{"formula": "Re single atom on free-standing 1L h-BN with a 5-7-7-5 Stone-Wales defect", "case": "where it lands from above", "xc": "r2SCAN+rVV10", "Bader charge of Re [e]": 0.10, "μ_Re (Hirshfeld) [μB]": 0.84, "total magnetisation [μB]": 1, "shortest Re-N distance [Å]": 1.99, "shortest Re-B distance [Å]": 1.99}
{"formula": "indium gallium oxide (amorphous, 3 In per 1 Ga)", "case": "O atom (bonded to 3 In and 1 Ga; 3.00 Å from the defect) at an O vacancy with one H 3.6 Å away (charge -1; as H on metal; the missing O was bonded to 3 In and 1 Ga; the metals nearest to the vacant site are Ga at 1.3 Å, In at 1.7 Å, In at 2.6 Å, In at 2.6 Å and In at 3.7 Å)", "xc": "HSE06 on r2SCAN geometries", "remark": "such values missed their lab check; a learned potential made the glass; metals trap two of the electrons, and in HSE06 such forms are almost never as stable as charge +1", "¹⁷O C_Q [MHz]": 2.99}
{"formula": "A-type lanthanum oxide", "case": "vacancy-F pair (V_O–F_O), charge -3, spin 1, on the O site with 6 La at a mean 2.73 Å and the O site with 4 La at a mean 2.39 Å, about C1 symmetry, nucleus: La with 5 O at 2.35 to 3.01 Å and 1 F at 2.91 Å, with the most spin", "xc": "r2SCAN on HSE06 geometries", "remark": "hardly checked against measurements for such a metal; the ground state is unsure; the orbital term is left out, and may be large; the isotropic part lacks core polarization", "isotropic part of the ¹³⁹La hyperfine tensor [MHz]": 104, "anisotropic HF constant b of ¹³⁹La (defined by A∥ = a + 2b) [MHz]": -4.04}
{"formula": "Sn-doped Σ13 (31-40)[0001] symmetric tilt grain boundary in hcp Ru", "case": "substituting for Ru 0.9 Å from the boundary plane, one solute atom per 0.83 nm²", "xc": "DFT-r2SCAN", "remark": "this method missed its lab check", "E_seg relative to a substitutional site in bulk Ru (negative if bound) [eV]": -0.87}